Formula & Symmetry & Method & Result \\
\hline
Y$_5$GaSe$_5$ & C2/m & r²SCAN+rVV10 & number of electrons in occupied 4d states per Y atom 1.9; number of electrons in occupied 4s states per Ga atom 1.2; E$_F$-referenced center of mass of the occupied Ga 4s partial DOS -5.84 eV; number of electrons in occupied 4p states per Ga atom 2.6; E$_F$-referenced center of mass of the occupied Ga 4p partial DOS -0.85 eV; number of electrons in occupied 4p states per Se atom 4.7 \\
Rb3La2PuS6 & C2/m & r²SCAN+rVV10 shifted to the HSE06 gap & refractive index at 589 nm nearly normal to the ab plane 2.01; refractive index at 589 nm in a direction 3° from the a axis 2.15; refractive index at 589 nm for light polarized along b 2.16 \\
Sc$_5$SnS$_4$ & I4/m & r²SCAN & volume-normalised absorption cross-section of a small spherical particle in water over 400–700 nm 21 μm²/μm³; volume-normalised absorption cross-section of a small spherical particle in water over 700–1350 nm 15 μm²/μm³ \\
LiNdGe & P$\bar{6}$2m & r²SCAN & atomic volume 22 Å3/atom \\
Sc$_3$Cu$_4$Si$_4$ & Immm & r²SCAN & single-crystal elastic constant C11 249 GPa; single-crystal elastic constant C12 78.8 GPa; single-crystal elastic constant C13 60.9 GPa; single-crystal elastic constant C22 229 GPa; single-crystal elastic constant C23 72.3 GPa; single-crystal elastic constant C33 255 GPa \\
Sc$_5$Zn$_2$Te & I4/mcm & r²SCAN & K$_0$ 72 GPa \\
Cs$_2$NaLi$_2$I$_5$ & C2/m & r²SCAN + SOC & spin splitting of the valence band 0.00 meV; valence-band linear Rashba/Dresselhaus spin-splitting coefficient 0.00 eV Å; conduction-electron spin splitting 0.00 meV; spin-splitting coefficient α for conduction electrons 0.00 eV Å \\
Ra$_2$LaWO$_6$ & R$\bar{3}$m & r²SCAN+U & effective mass of electrons in the (001) plane 1.5 m_e; electron effective mass m$_e$* along the c direction 1.3 m_e \\
NaSrFe$_4$As$_4$ & Cmmm & r²SCAN & mean atoms-in-molecules (AIM) charge on Na 0.86 e; mean atoms-in-molecules (AIM) charge on Sr 1.47 e; mean atoms-in-molecules (AIM) charge on Fe 0.51 e; mean atoms-in-molecules (AIM) charge on As -1.10 e \\
TlGd(PO$_4$)$_2$ & I$\bar{4}$m2 & r²SCAN & Curie-Weiss temperature θ$_{CW}$ -0.66 K \\
RbAm$_2$Cl$_6$ & P$\bar{3}$1m & r²SCAN+rVV10 & d$_{NN}$(Am–Cl) 2.79 Å; d$_{NN}$(Rb–Cl) 3.25 Å \\
Fr$_2$AlTe$_3$O$_{12}$ & R$\bar{3}$m & r²SCAN & electric field gradient V$_{zz}$ at Te -20.2 ×10²¹ V/m²; asymmetry parameter η of the Te EFG tensor 0.23 \\
Cr(NH3)3Br3 & P-1 & r²SCAN+U+rVV10 & magnetic polarization J 0.18 T \\
Na$_2$LiBiCl$_6$ & R3 & r²SCAN+rVV10 shifted to the HSE06 gap & ordinary index n$_o$ at 589 nm (E ⊥ c) 1.91; refractive index at 589 nm for light polarized along c 1.90 \\
Mg$_5$Pd$_4$In$_4$ & I4/m & r²SCAN & electronic density of states at the Fermi level N(E$_F$) 0.29 per eV per atom \\
LaMgCrSnO$_6$ & Pc & r²SCAN+U & magnetic polarization J 0.30 T \\
Rb$_2$AlPu$_3$O$_{12}$ & C2/m & r²SCAN+U & E above hull 115 meV atom⁻¹; density 6.29 g cm⁻³ \\
TlTaOBr4 & C2 & r²SCAN+rVV10 & m$_e$* 0.85 m_e \\
ZrTi$_5$ & P$\bar{6}$2m & r²SCAN & worst-axis ρ$_{0λ}$ 14.7 ×10⁻¹⁶ Ω m² \\
Rb3PuO4(OH)2·H2O & P21/c & r²SCAN & absolute local spin moment on Pu including SOC 0.91 μ_B; total spin magnetic moment with spin-orbit coupling 0.96 μB per formula unit \\
Sr$_5$Bi$_2$Te$_2$S$_6$ & P$\bar{3}$m1 & r²SCAN+rVV10 & barycentre of the filled part of the Te 5p band referenced to the valence band edge E$_v$ -1.93 eV; number of electrons in occupied 3p states per S atom 5.3; barycentre of the filled part of the S 3p band referenced to the valence band edge E$_v$ -2.18 eV \\
NaTiVCl$_6$ & C2/c & HSE & computed VBM–CBM gap 2.2 eV \\
Rb$_5$KTe$_3$ & C2/c & r²SCAN+rVV10 & number of electrons in occupied 4p states per Rb atom 6.0; barycentre of the filled part of the Rb 4p band referenced to the valence band edge E$_v$ -10.86 eV; number of electrons in occupied 3p states per K atom 6.0; barycentre of the filled part of the K 3p band referenced to the valence band edge E$_v$ -13.69 eV; number of electrons in occupied 5s states per Te atom 1.8; barycentre of the filled part of the Te 5s band referenced to the valence band edge E$_v$ -8.63 eV \\
LaZnSn & P$\bar{6}$m2 & r²SCAN & number of electrons in occupied 5d states per La atom 2.3; E$_F$-referenced center of mass of the occupied La 5d partial DOS -1.75 eV; number of electrons in occupied 4f states per La atom 0.1; E$_F$-referenced center of mass of the occupied La 4f partial DOS -1.54 eV; number of electrons in occupied 3d states per Zn atom 9.9; E$_F$-referenced center of mass of the occupied Zn 3d partial DOS -7.50 eV \\